First-principles data

MoOF₄* + AlH₂* → MoOF₃* + AlH₂F* on Mo(110); harmonic transition-state theory on rev-vdW-DF2 (remark: this method missed its lab check on barriers); log10 of the forward rate constant in site⁻¹ s⁻¹ at 200 °C and unit coverages: 9.4; log10 of the forward rate constant in site⁻¹ s⁻¹ at 300 °C and unit coverages: 9.9; log10 of the forward rate constant in site⁻¹ s⁻¹ at 400 °C and unit coverages: 10.3; log10(k_rev/s⁻¹) at 300 °C, per site at unit coverages: -2.5
chlorine transfer from adsorbed Ta(NH)Cl₃ to the N-terminated ε-TaN(101̄1) surface to form adsorbed Ta(NH)Cl₂; RPBE//rev-vdW-DF2 (remark: no saddle, as the path falls straight to the products); energy barrier of the proposed pathway from the adsorbed reactant: 0.18 eV
dissociative ionization of gaseous Zr(NCO)₄ by electron impact to give Zr(NCO)₃ + NCO⁺ + 2 e⁻; PBE0-D3(BJ)//ωB97X-D3(BJ) (remark: not checked against measurements); thermochemical threshold at 0 K: 16.83 eV
elementary step N₂* → 2N* on Ru(0001) in the presence of 5.9 NH* per nm², 1.02 nm² cell; rev-vdW-DF2 (remark: this method missed its lab check on clean surfaces' barriers; the barrier may be too high, as the path starts above the reactants' lowest state); E_a from the adsorbed reactant: 1.95 eV; reverse activation energy relative to the separately adsorbed products: 2.68 eV; E_TS − E(gas-phase reactant): 1.11 eV; difference in gas-referenced transition-state energy between the covered and clean surfaces (covered − clean): 0.42 eV
gaseous Sn(CF3)Cl3; PBE0-D3(BJ); Sn-C internuclear separation (center-ligand): 2.210 angstrom; Sn-Cl internuclear separation (center-ligand): 2.296 angstrom; intrinsic atomic orbital charge on the central Sn: 1.22 e; net Bader charge on the Sn center: 1.95 e
amorphous Ga-Zn oxide (Ga:Zn = 1:1), O atom (bonded to 3 Ga; 4.00 Å from the defect) at interstitial H (charge -1; as a hydroxyl; nearest metals Zn at 2.5 Å, Ga at 2.6 Å, Zn at 2.6 Å, Zn at 2.6 Å and Zn at 2.6 Å); r²SCAN (remark: not checked against measurements; a learned potential made the glass; it may ionize in a larger cell; metals trap two of the electrons, and in HSE06 such forms are almost never as stable as charge +1; includes a lasting rearrangement of the glass; without the cell's charged background, about 0.2 eV higher per unit of positive charge; with the core hole its sign may differ); initial-state chemical shift of the O 1s binding energy from its mean in the defect-free film: 0.06 eV; O 1s binding energy shift in the initial-state approximation, relative to the same atom without the defect: -0.19 eV
solution-phase exchange [SiO(OH)₃]⁻ + C₂H₂O₄ ⇄ [Si(C₂O₄)(OH)₃]⁻ + H₂O (solvent: water), ligand, in any protonation state: oxalate; ωB97M-V/SMD//B3LYP-D4 with no outer waters (remark: not checked against measurements, and ωB97M-V/SMD's mean absolute error on binding constants is 8.1 log units); log K value for the reaction at 25 °C: 12.3; Δ_rG⦵(25 °C): -70.5 kJ/mol
SiH3OC(CH3)(CHC(CH3)(O)) adsorbed on Si-terminated PtSi(011) (axes b < a < c); r2SCAN+rVV10//rev-vdW-DF2 (remark: the same calculation in rev-vdW-DF2 missed its lab check; a lower, chelated state may have been missed); adsorption energy, with more negative values meaning stronger binding: -2.94 eV; formation energy ΔE_f with respect to gaseous CH₄, H₂O, SiH₄ and H₂: 2.89 eV
NiAl (Pm-3m), Cl on Ni's site; r2SCAN + defect scattering theory (remark: not checked against measurements); dρ_0/dc (c → 0): 15.1 μΩ cm per at.%
wurtzite ZnO with Na on 4.17% of the cation sites and compensating vacancies on 2.08% of the O sites, stress-free, one quasi-random Zn46Na2O47 cell; GGA-PBEsol (remark: the same calculation in r2SCAN+rVV10 missed its lab check); optical dielectric constant normal to the c-axis: 5.21; ε_∞,∥: 5.21
Mg-Ti co-doped wurtzite AlN with 16.7% Mg and 16.7% Ti on the cation sites, stress-free, one quasi-random Al32Mg8Ti8N48 cell, single domain; LDA (remark: not checked against measurements); C11: 325 GPa; C12: 145 GPa; C13: 127 GPa; C33: 241 GPa; C44: 97 GPa
gas-phase reaction GeHF3 → GeHF2 + F; a collision-limit estimate on CCSD(T)//PBE0-D3(BJ) (remark: not checked against measurements); upper-limit estimate of log10(k_∞ / s⁻¹) at T = 200 °C: -41.8; upper-limit estimate of log10(k_∞ / s⁻¹) at T = 300 °C: -31.4; upper-limit estimate of log10(k_∞ / s⁻¹) at T = 400 °C: -24.1
amorphous In-Ga-Zn-O (In:Ga:Zn = 4:1:1), In atom (neighbours O at 2.12, 2.15, 2.17, 2.26 and 2.30 Å; nearest metal Ga at 3.23 Å; 1.9 Å from the defect) at an O vacancy holding one H (charge 0; as H on metal; the missing O was bonded to 3 In and 1 Zn; nearest metals In at 1.9 Å, Ga at 1.9 Å, In at 2.5 Å, In at 3.0 Å and Zn at 3.0 Å); HSE06 on r2SCAN geometries (remark: not checked against measurements; a learned potential made the glass; the structure isn't a minimum in HSE06; it may ionize in a larger cell; this method's Ga and In couplings were 30 to 70% too small in two measured radicals; the isotropic part lacks core polarization; this form is never the stable one in HSE06); ¹¹⁵In hyperfine tensor average (A_xx + A_yy + A_zz)/3: 1320 MHz; ¹¹⁵In A-tensor principal value (smallest by absolute value): 1265 MHz; principal value of A(¹¹⁵In) with the second-largest magnitude: 1270 MHz; A_max(¹¹⁵In) (hyperfine principal value of largest magnitude): 1426 MHz
third intermediate in the aqueous cleavage of the Si-N bond of Si(NH2)3-NHSi(OH)3 (a cluster model of silicon nitride) by F⁻, 3 further explicit waters, etchant at 1 mol/L, associative path; at this point: adduct; B3LYP-D4/C-PCM; Si–N distance to the leaving group: 1.855 angstrom; new Si–F bond length: 1.710 angstrom; angle between the newly formed bond and the leaving-group bond: 90 deg
amorphous Al₂O₃ with 7.2 OH/nm², reaction [C5H9O2]* + Mo(CO)6 → [C5H9O2]Mo(CO)5* + CO at a full inhibitor layer of pivalic acid (bound by tBuCOOH + OH* → C5H9O2* + H2O; 3.6 per nm²), 1.11 nm² cell; optB88-vdW//r2SCAN+rVV10 (remark: not checked against measurements; one patch of a glass that a learned potential made; the slab has a lower form); E_TS relative to the separated reactants: 1.23 eV; activation energy E_a referenced to the adsorbed state: 1.73 eV; adsorbed-product state energy with respect to the isolated reactants: 0.84 eV; reaction energy between isolated reactants and isolated products: 1.05 eV
vacuum-separated HfO₂ (011) slab containing 3 cation layers and constructed from the monoclinic structure (space group P21/c), bare; r2SCAN on r2SCAN+rVV10 geometries (remark: not checked against measurements); surface energy (mean of both faces): 1.86 J/m²; E_rel (reference: bulk monoclinic P21/c): 1439.7 meV per cation; absolute vacuum-level difference between the two surfaces: 0.66 eV